{"compound": "additional O atom in a-Ti42C17N41", "system": "in one cell, at the most stable site, with nearby atoms Ti 1.98, Ti 2.10, Ti 2.13, Ti 2.14 Å away", "method": "r²SCAN", "remark": "a most stable site has a host atom moved to another place, and a lower one may have been missed; a learned potential made the glass", "lowest of the three O vibrational frequencies with host atoms fixed [1/cm]": 372, "vibrational wavenumber of O in the frozen host (intermediate of three modes) [1/cm]": 394, "oxygen vibrational wavenumber in the fixed host (highest of three modes) [1/cm]": 475}